Relaxed structures from a DFT study of Sn on Ga's site at the threading edge (a-type) dislocation in GaN (P63mc)

They can include metastable forms and reference structures, such as a clean host or a free molecule. Learned potentials proposed many of the starting structures, and made any amorphous part.

The defect in the dipole's cell (Ga339N340Sn, charge +1), relaxed in r2SCAN:
680
Lattice="27.1075 0 -0.0001 1.6682 27.6389 -0.0003 0 0 10.3674" pbc="T T T"
Ga 19.483 0.197 0
Ga 22.838 0.235 -0.001
Ga 16.124 0.289 0
Ga 26.233 0.383 -0.001
Ga 12.726 0.489 0
Ga 2.532 0.562 -0.001
Ga 5.939 0.703 -0.001
Ga 9.318 0.676 0
Ga 12.192 14.48 0
Ga 9.149 14.626 0
Ga 13.767 17.226 0.003
Ga 10.727 17.323 0.015
Ga 4.502 17.365 0.003
Ga 7.588 17.371 0.014
Ga 18.463 19.751 0
Ga 26.862 19.941 0
Ga 15.464 19.964 0.003
Ga 2.85 20.087 0.002
Ga 12.403 20.108 0.013
Ga 5.968 20.174 0.012
Sn 9.193 20.182 0
Ga 21.134 22.33 0.042
Ga 24.712 22.532 0.003
Ga 17.58 22.567 0.004
Ga 28.102 22.724 -0.001
Ga 14.213 22.773 0.002
Ga 4.309 22.861 0.001
Ga 10.935 22.93 0.011
Ga 7.575 22.962 0.011
Ga 19.441 25.137 0.005
Ga 22.846 25.112 0.005
Ga 16.02 25.349 0.002
Ga 26.273 25.285 0.002
Ga 2.566 25.463 0.001
Ga 5.93 25.609 0.001
Ga 9.282 25.637 0.003
Ga 12.639 25.552 0.001
Ga 21.167 19.181 0.124
N 18.025 8.426 1.944
N 21.158 8.38 1.943
N 24.296 8.43 1.943
N 14.929 8.561 1.944
N 27.403 8.573 1.942
N 3.317 8.797 1.933
N 11.912 8.776 1.937
N 6.134 9.194 1.885
N 9.094 9.172 1.889
N 19.625 11.174 1.935
N 22.693 11.173 1.934
N 16.585 11.306 1.937
N 25.739 11.305 1.935
N 1.625 11.536 1.935
N 13.596 11.527 1.938
N 4.56 11.828 1.921
N 10.666 11.815 1.924
N 7.617 11.94 1.918
N 21.158 13.918 1.923
N 18.143 14.032 1.928
N 24.177 14.021 1.926
N 15.175 14.286 1.938
N 27.148 14.282 1.935
N 3.019 14.524 1.933
N 12.2 14.519 1.937
N 6.07 14.656 1.934
N 9.157 14.658 1.936
N 19.675 16.715 1.911
N 22.644 16.698 1.909
N 16.752 17.039 1.936
N 25.566 17.021 1.932
N 1.454 17.245 1.938
N 13.76 17.254 1.943
N 4.512 17.384 1.943
N 7.612 17.434 1.95
N 21.166 19.481 1.916
N 18.421 19.779 1.93
N 23.897 19.756 1.927
N 15.426 19.978 1.942
N 26.889 19.952 1.938
N 2.877 20.089 1.945
N 19.482 0.172 1.966
N 22.836 0.204 1.965
N 16.125 0.258 1.967
N 26.233 0.345 1.962
N 2.535 0.52 1.964
N 12.725 0.451 1.967
N 9.317 0.645 1.971
N 5.941 0.671 1.97
N 17.841 2.918 1.96
N 21.154 2.89 1.959
N 24.483 2.948 1.959
N 14.5 3.034 1.963
N 0.749 3.085 1.96
N 11.097 3.234 1.968
N 4.168 3.272 1.966
N 7.635 3.445 1.981
N 19.528 5.625 1.953
N 22.787 5.632 1.953
N 16.265 5.697 1.956
N 26.068 5.716 1.954
N 12.963 5.848 1.961
N 2.287 5.876 1.959
N 5.704 6.149 1.971
N 9.559 6.12 1.973
N 10.709 17.39 1.951
N 12.334 20.107 1.953
N 6.03 20.166 1.954
N 9.192 20.175 2.049
N 21.133 22.317 2.001
N 17.568 22.541 1.968
N 24.72 22.504 1.966
N 14.191 22.748 1.961
N 28.115 22.699 1.957
N 4.327 22.834 1.957
N 7.615 22.894 1.963
N 10.89 22.866 1.964
N 19.441 25.111 1.976
N 22.844 25.086 1.975
N 26.275 25.249 1.965
N 16.016 25.315 1.967
N 2.571 25.426 1.961
N 12.629 25.51 1.965
N 5.94 25.566 1.963
N 9.282 25.598 1.965
Ga 19.491 2.023 2.59
Ga 16.151 2.11 2.591
Ga 22.827 2.053 2.59
Ga 26.196 2.184 2.591
Ga 12.764 2.3 2.593
Ga 2.492 2.363 2.593
Ga 5.926 2.535 2.596
Ga 9.336 2.51 2.597
Ga 21.158 4.732 2.588
Ga 17.88 4.761 2.589
Ga 24.445 4.789 2.588
Ga 0.66 4.92 2.589
Ga 14.58 4.876 2.589
Ga 4.054 5.111 2.593
Ga 11.205 5.076 2.595
Ga 7.643 5.313 2.633
Ga 16.431 7.535 2.591
Ga 19.578 7.464 2.589
Ga 22.742 7.471 2.589
Ga 25.897 7.553 2.589
Ga 1.899 7.698 2.59
Ga 13.332 7.674 2.592
Ga 4.91 7.91 2.59
Ga 10.319 7.886 2.592
Ga 21.159 10.212 2.588
Ga 18.069 10.259 2.589
Ga 24.253 10.263 2.588
Ga 15.022 10.4 2.59
Ga 27.307 10.41 2.588
Ga 3.193 10.635 2.585
Ga 12.031 10.617 2.587
Ga 6.111 10.979 2.585
Ga 9.113 10.964 2.587
Ga 19.624 12.994 2.585
Ga 22.694 12.992 2.584
Ga 16.592 13.136 2.587
Ga 25.733 13.134 2.585
Ga 1.603 13.376 2.585
Ga 13.618 13.369 2.588
Ga 4.574 13.634 2.589
Ga 10.646 13.624 2.592
Ga 7.612 13.734 2.591
Ga 21.157 15.72 2.578
Ga 18.13 15.849 2.581
Ga 24.191 15.836 2.58
Ga 15.193 16.128 2.588
Ga 27.132 16.122 2.584
Ga 3.014 16.347 2.59
Ga 12.208 16.34 2.596
Ga 6.063 16.467 2.596
Ga 9.151 16.467 2.599
Ga 19.713 18.521 2.566
Ga 22.608 18.5 2.564
Ga 16.86 18.883 2.588
Ga 25.46 18.862 2.585
Ga 1.364 19.078 2.589
Ga 13.854 19.087 2.595
Ga 4.459 19.21 2.594
Ga 7.577 19.241 2.637
Ga 10.781 19.199 2.637
Ga 19.224 21.495 2.577
Ga 23.065 21.46 2.577
Ga 15.814 21.784 2.583
Ga 26.487 21.751 2.58
Ga 2.699 21.914 2.587
Ga 12.515 21.94 2.594
Ga 5.975 22.003 2.595
Ga 9.244 22.05 2.635
Ga 21.14 24.185 2.591
Ga 24.601 24.335 2.588
Ga 17.683 24.376 2.589
Ga 28.017 24.527 2.589
Ga 14.282 24.586 2.591
Ga 4.281 24.672 2.591
Ga 7.613 24.748 2.594
Ga 10.938 24.719 2.594
Ga 22.83 26.948 2.591
Ga 19.46 26.975 2.591
Ga 26.231 27.089 2.591
Ga 16.058 27.162 2.592
Ga 2.531 27.264 2.591
Ga 5.929 27.416 2.592
Ga 12.656 27.363 2.593
Ga 9.291 27.455 2.593
Ga 7.607 8.452 2.715
N 21.159 4.747 4.546
N 17.882 4.775 4.547
N 24.443 4.807 4.545
N 0.654 4.942 4.547
N 14.584 4.893 4.55
N 16.438 7.531 4.535
N 19.579 7.465 4.536
N 22.741 7.473 4.535
N 25.89 7.552 4.533
N 1.88 7.688 4.528
N 13.35 7.662 4.532
N 4.873 7.884 4.519
N 10.353 7.86 4.522
N 7.605 8.159 4.507
N 18.063 10.248 4.53
N 21.159 10.205 4.529
N 24.258 10.253 4.529
N 15.013 10.382 4.531
N 27.315 10.394 4.528
N 3.203 10.617 4.525
N 12.021 10.598 4.528
N 6.126 10.941 4.502
N 9.098 10.923 4.506
N 19.615 12.979 4.521
N 22.701 12.978 4.521
N 16.572 13.115 4.525
N 25.751 13.113 4.523
N 13.599 13.349 4.53
N 1.621 13.357 4.527
N 4.592 13.616 4.521
N 10.629 13.605 4.525
N 7.613 13.719 4.52
N 21.155 15.696 4.506
N 18.106 15.821 4.513
N 24.211 15.808 4.511
N 15.177 16.108 4.53
N 27.145 16.102 4.527
N 3.03 16.333 4.531
N 12.19 16.329 4.535
N 6.075 16.463 4.533
N 9.146 16.461 4.535
N 22.638 18.443 4.476
N 19.678 18.464 4.48
N 25.453 18.841 4.525
N 16.862 18.861 4.529
N 1.366 19.065 4.536
N 13.846 19.075 4.54
N 4.471 19.207 4.54
N 19.491 2.044 4.554
N 16.148 2.132 4.555
N 22.829 2.077 4.553
N 26.198 2.215 4.552
N 12.759 2.327 4.558
N 2.495 2.394 4.556
N 9.333 2.53 4.567
N 5.928 2.556 4.566
N 4.05 5.137 4.557
N 11.208 5.1 4.559
N 7.64 5.324 4.591
N 10.751 19.21 4.571
N 7.609 19.256 4.571
N 19.214 21.519 4.565
N 23.067 21.49 4.563
N 15.812 21.792 4.555
N 26.484 21.763 4.552
N 2.702 21.924 4.55
N 12.511 21.944 4.554
N 5.982 22.009 4.551
N 9.244 22.021 4.579
N 21.138 24.195 4.573
N 17.677 24.406 4.56
N 24.603 24.368 4.558
N 14.276 24.607 4.557
N 28.021 24.556 4.553
N 4.287 24.693 4.554
N 10.934 24.727 4.556
N 7.617 24.755 4.555
N 19.457 26.996 4.562
N 22.831 26.97 4.561
N 26.235 27.122 4.555
N 16.051 27.191 4.558
N 2.536 27.296 4.554
N 5.934 27.439 4.557
N 12.65 27.385 4.559
N 9.291 27.471 4.559
Ga 19.482 0.197 5.183
Ga 22.838 0.235 5.183
Ga 16.124 0.288 5.183
Ga 26.233 0.383 5.183
Ga 12.724 0.486 5.183
Ga 2.534 0.558 5.183
Ga 5.94 0.699 5.183
Ga 9.317 0.672 5.183
Ga 17.842 2.94 5.18
Ga 21.155 2.912 5.18
Ga 24.483 2.975 5.179
Ga 0.747 3.118 5.179
Ga 14.501 3.061 5.18
Ga 4.167 3.309 5.179
Ga 11.097 3.267 5.18
Ga 7.634 3.459 5.182
Ga 19.531 5.635 5.177
Ga 22.786 5.643 5.177
Ga 16.271 5.705 5.176
Ga 26.062 5.729 5.174
Ga 2.278 5.889 5.17
Ga 12.97 5.856 5.172
Ga 9.557 6.143 5.169
Ga 5.704 6.179 5.168
Ga 18.027 8.418 5.179
Ga 21.159 8.376 5.178
Ga 24.295 8.424 5.178
Ga 14.934 8.545 5.18
Ga 27.398 8.559 5.178
Ga 3.307 8.775 5.177
Ga 11.921 8.751 5.18
Ga 6.162 9.136 5.156
Ga 9.061 9.113 5.159
Ga 19.622 11.159 5.179
Ga 22.697 11.158 5.178
Ga 16.577 11.284 5.18
Ga 25.748 11.285 5.178
Ga 1.633 11.512 5.176
Ga 13.588 11.5 5.179
Ga 4.577 11.797 5.173
Ga 10.646 11.781 5.176
Ga 7.615 11.911 5.173
Ga 21.158 13.895 5.177
Ga 18.13 14.005 5.179
Ga 24.191 13.996 5.177
Ga 15.163 14.259 5.178
Ga 27.162 14.257 5.176
Ga 3.032 14.5 5.179
Ga 12.187 14.49 5.182
Ga 6.073 14.635 5.181
Ga 9.149 14.632 5.184
Ga 19.661 16.668 5.176
Ga 22.659 16.654 5.175
Ga 16.747 17.015 5.178
Ga 25.573 17 5.176
Ga 1.457 17.225 5.182
Ga 13.759 17.231 5.185
Ga 4.51 17.371 5.185
Ga 7.608 17.408 5.189
Ga 10.708 17.36 5.19
Ga 23.86 19.729 5.182
Ga 18.458 19.751 5.184
Ga 26.866 19.941 5.183
Ga 15.451 19.965 5.185
Ga 2.863 20.088 5.184
Ga 12.36 20.109 5.19
Ga 6.011 20.174 5.189
Ga 9.195 20.176 5.198
Ga 21.134 22.329 5.225
Ga 24.713 22.531 5.186
Ga 17.577 22.566 5.187
Ga 28.103 22.723 5.182
Ga 14.206 22.77 5.185
Ga 4.316 22.858 5.185
Ga 7.599 22.922 5.187
Ga 10.909 22.892 5.187
Ga 19.441 25.137 5.189
Ga 22.846 25.112 5.189
Ga 16.019 25.348 5.186
Ga 26.273 25.284 5.186
Ga 2.568 25.462 5.184
Ga 12.632 25.541 5.184
Ga 5.937 25.597 5.183
Ga 9.282 25.627 5.185
Ga 21.165 19.181 5.307
N 22.836 0.205 7.149
N 26.233 0.346 7.146
N 2.534 0.521 7.147
N 17.841 2.918 7.144
N 21.154 2.89 7.143
N 24.483 2.948 7.143
N 14.5 3.034 7.146
N 0.749 3.085 7.144
N 4.168 3.272 7.15
N 19.528 5.625 7.137
N 22.787 5.632 7.137
N 16.265 5.697 7.14
N 26.068 5.717 7.138
N 12.962 5.848 7.145
N 2.286 5.876 7.143
N 18.025 8.426 7.128
N 21.158 8.38 7.127
N 24.296 8.43 7.126
N 14.929 8.561 7.128
N 27.403 8.573 7.125
N 3.317 8.797 7.117
N 11.912 8.776 7.121
N 6.134 9.193 7.068
N 9.094 9.172 7.072
N 19.625 11.174 7.118
N 22.693 11.173 7.118
N 16.585 11.305 7.121
N 25.738 11.304 7.119
N 1.624 11.536 7.119
N 13.597 11.527 7.122
N 4.559 11.827 7.104
N 10.666 11.814 7.108
N 7.617 11.939 7.101
N 21.158 13.918 7.106
N 18.144 14.032 7.112
N 24.177 14.021 7.11
N 15.176 14.286 7.121
N 27.147 14.282 7.118
N 3.019 14.524 7.117
N 12.202 14.517 7.12
N 6.069 14.654 7.117
N 9.157 14.655 7.121
N 19.675 16.715 7.095
N 22.644 16.698 7.092
N 16.753 17.039 7.119
N 25.566 17.021 7.116
N 1.453 17.245 7.122
N 13.761 17.254 7.127
N 4.511 17.384 7.126
N 7.61 17.42 7.129
N 10.711 17.377 7.13
N 21.167 19.482 7.099
N 18.423 19.779 7.113
N 23.897 19.756 7.111
N 15.429 19.978 7.125
N 26.888 19.952 7.121
N 2.875 20.09 7.128
N 12.348 20.112 7.133
N 6.017 20.171 7.134
N 24.72 22.504 7.15
N 14.192 22.749 7.146
N 28.114 22.699 7.141
N 4.325 22.835 7.143
N 7.604 22.902 7.143
N 10.901 22.874 7.144
N 26.275 25.249 7.149
N 2.571 25.427 7.145
N 12.63 25.513 7.148
N 5.939 25.568 7.146
N 9.282 25.599 7.15
N 19.482 0.172 7.15
N 16.126 0.258 7.151
N 12.726 0.452 7.15
N 9.317 0.646 7.154
N 5.941 0.672 7.153
N 11.097 3.234 7.151
N 7.635 3.445 7.164
N 5.704 6.149 7.154
N 9.559 6.12 7.156
N 9.193 20.175 7.167
N 21.133 22.317 7.184
N 17.568 22.541 7.152
N 19.442 25.112 7.159
N 22.844 25.086 7.159
N 16.017 25.315 7.151
Ga 19.714 18.521 7.75
Ga 22.608 18.5 7.747
Ga 7.585 19.246 7.731
Ga 10.774 19.203 7.732
Ga 9.244 22.042 7.727
Ga 19.491 2.023 7.774
Ga 16.151 2.11 7.774
Ga 22.827 2.053 7.773
Ga 26.196 2.185 7.774
Ga 12.764 2.3 7.777
Ga 2.492 2.363 7.776
Ga 5.926 2.536 7.78
Ga 9.336 2.511 7.78
Ga 21.158 4.732 7.772
Ga 17.88 4.761 7.773
Ga 24.445 4.789 7.772
Ga 0.659 4.921 7.772
Ga 14.581 4.876 7.773
Ga 4.054 5.112 7.777
Ga 11.205 5.076 7.778
Ga 7.643 5.313 7.816
Ga 16.432 7.535 7.774
Ga 19.578 7.464 7.773
Ga 22.742 7.471 7.772
Ga 25.897 7.553 7.773
Ga 1.899 7.698 7.774
Ga 13.332 7.674 7.776
Ga 4.909 7.91 7.773
Ga 10.319 7.886 7.776
Ga 21.159 10.211 7.771
Ga 18.069 10.259 7.773
Ga 24.253 10.263 7.772
Ga 15.023 10.4 7.773
Ga 27.307 10.41 7.771
Ga 3.193 10.635 7.768
Ga 12.031 10.617 7.771
Ga 6.111 10.979 7.768
Ga 9.113 10.964 7.77
Ga 19.624 12.994 7.769
Ga 22.694 12.992 7.768
Ga 16.592 13.136 7.77
Ga 25.732 13.134 7.769
Ga 1.602 13.376 7.768
Ga 13.619 13.368 7.77
Ga 4.573 13.633 7.771
Ga 10.647 13.623 7.774
Ga 7.611 13.733 7.773
Ga 21.157 15.72 7.762
Ga 18.131 15.849 7.765
Ga 24.19 15.836 7.763
Ga 15.194 16.128 7.77
Ga 27.131 16.122 7.768
Ga 3.014 16.347 7.772
Ga 12.209 16.338 7.774
Ga 6.062 16.465 7.774
Ga 9.151 16.466 7.779
Ga 16.861 18.883 7.77
Ga 25.459 18.862 7.769
Ga 1.363 19.078 7.771
Ga 13.857 19.088 7.774
Ga 4.457 19.21 7.773
Ga 19.225 21.495 7.76
Ga 23.065 21.46 7.76
Ga 15.815 21.784 7.765
Ga 26.486 21.751 7.763
Ga 2.699 21.913 7.769
Ga 12.516 21.941 7.772
Ga 5.975 22.004 7.774
Ga 21.14 24.185 7.774
Ga 24.601 24.335 7.772
Ga 17.683 24.377 7.772
Ga 28.017 24.528 7.772
Ga 14.282 24.588 7.773
Ga 4.28 24.674 7.773
Ga 7.611 24.749 7.772
Ga 10.94 24.721 7.772
Ga 22.83 26.948 7.774
Ga 19.46 26.975 7.775
Ga 26.231 27.089 7.774
Ga 16.058 27.163 7.775
Ga 2.531 27.265 7.775
Ga 5.928 27.418 7.774
Ga 12.657 27.364 7.775
Ga 9.291 27.455 7.775
Ga 7.607 8.452 7.898
N 19.491 2.044 9.738
N 16.148 2.133 9.739
N 22.829 2.077 9.736
N 26.198 2.215 9.735
N 12.761 2.33 9.742
N 2.494 2.396 9.74
N 5.928 2.558 9.75
N 21.159 4.747 9.729
N 17.883 4.775 9.731
N 24.443 4.807 9.729
N 0.654 4.943 9.731
N 14.585 4.894 9.733
N 4.05 5.137 9.74
N 11.208 5.1 9.742
N 16.439 7.531 9.719
N 19.579 7.465 9.72
N 22.741 7.473 9.719
N 25.89 7.552 9.717
N 1.879 7.688 9.712
N 13.35 7.662 9.715
N 4.873 7.884 9.702
N 10.353 7.86 9.706
N 7.605 8.159 9.691
N 18.063 10.248 9.714
N 21.159 10.204 9.713
N 24.258 10.253 9.712
N 15.014 10.381 9.714
N 27.315 10.393 9.712
N 3.201 10.616 9.708
N 12.021 10.598 9.712
N 6.126 10.94 9.686
N 9.097 10.922 9.689
N 19.615 12.978 9.705
N 22.701 12.978 9.704
N 16.574 13.114 9.709
N 25.75 13.113 9.706
N 13.602 13.345 9.713
N 1.619 13.355 9.711
N 4.587 13.611 9.704
N 10.631 13.604 9.708
N 7.611 13.718 9.703
N 21.156 15.695 9.69
N 18.109 15.82 9.697
N 24.211 15.808 9.694
N 15.182 16.106 9.713
N 27.143 16.101 9.71
N 3.025 16.331 9.713
N 12.202 16.317 9.717
N 6.061 16.45 9.715
N 9.146 16.464 9.723
N 22.639 18.443 9.66
N 19.681 18.463 9.663
N 25.451 18.841 9.709
N 16.869 18.859 9.712
N 1.36 19.064 9.719
N 13.864 19.07 9.722
N 4.453 19.202 9.723
N 7.532 19.21 9.699
N 10.826 19.165 9.7
N 19.216 21.519 9.748
N 23.067 21.49 9.747
N 15.814 21.792 9.738
N 26.483 21.763 9.736
N 2.7 21.924 9.733
N 12.509 21.944 9.74
N 5.985 22.008 9.738
N 9.246 22.115 9.707
N 17.678 24.407 9.744
N 24.603 24.368 9.742
N 14.276 24.609 9.74
N 28.02 24.557 9.737
N 4.286 24.695 9.737
N 10.94 24.745 9.738
N 7.611 24.774 9.736
N 19.457 26.996 9.745
N 22.831 26.97 9.744
N 26.234 27.122 9.739
N 16.052 27.192 9.742
N 2.536 27.297 9.738
N 5.932 27.446 9.74
N 12.653 27.392 9.742
N 9.291 27.477 9.742
N 9.333 2.533 9.751
N 7.64 5.324 9.775
N 21.138 24.195 9.756
Ga 6.162 9.136 10.34
Ga 9.061 9.113 10.342
Ga 17.842 2.94 10.364
Ga 21.155 2.912 10.364
Ga 24.483 2.975 10.363
Ga 0.746 3.119 10.363
Ga 14.502 3.062 10.364
Ga 4.166 3.31 10.363
Ga 11.097 3.268 10.364
Ga 7.634 3.46 10.365
Ga 19.531 5.634 10.361
Ga 22.786 5.643 10.36
Ga 16.271 5.705 10.36
Ga 26.062 5.729 10.358
Ga 2.278 5.889 10.354
Ga 12.971 5.857 10.356
Ga 9.557 6.143 10.352
Ga 5.704 6.179 10.351
Ga 18.027 8.417 10.363
Ga 21.159 8.376 10.362
Ga 24.295 8.424 10.362
Ga 14.935 8.544 10.364
Ga 27.397 8.559 10.362
Ga 11.921 8.75 10.364
Ga 3.307 8.774 10.361
Ga 19.622 11.158 10.363
Ga 22.697 11.158 10.362
Ga 16.577 11.283 10.364
Ga 25.747 11.285 10.362
Ga 1.632 11.511 10.36
Ga 13.589 11.498 10.363
Ga 4.575 11.794 10.358
Ga 10.646 11.779 10.36
Ga 7.615 11.909 10.357
Ga 21.159 13.895 10.361
Ga 18.131 14.004 10.362
Ga 24.191 13.996 10.361
Ga 15.165 14.257 10.362
Ga 27.16 14.257 10.359
Ga 3.029 14.497 10.363
Ga 6.067 14.625 10.366
Ga 19.662 16.668 10.36
Ga 22.659 16.654 10.359
Ga 16.751 17.014 10.362
Ga 25.572 17 10.36
Ga 1.453 17.224 10.365
Ga 23.859 19.729 10.366
